{"formula": "trigonal In3Al3P2Sb4", "sg": "#156", "case": "under 3 GPa", "xc": "r²SCAN", "remark": "without LO-TO splitting", "highest optical phonon frequency at Γ [cm^-1]": 439}
{"formula": "orthorhombic InGa3NP2As", "sg": "#25", "case": "(001) in-plane biaxial strain of +3%, no out-of-plane cell relaxation", "xc": "GGA-PBEsol", "lowest ω_opt(Γ) (< 0 if imaginary) [cm^-1]": 75.55}
{"formula": "orthorhombic TaTi3Si2Ge2", "sg": "#47", "xc": "r²SCAN", "formation energy per atom [eV per atom]": -0.40}
{"formula": "tetragonal aluminum monophosphide", "sg": "#136", "xc": "PET-OMat-S (machine-learned potential)", "relative energy vs. the sphalerite-type polymorph [meV atom⁻¹]": 62.03}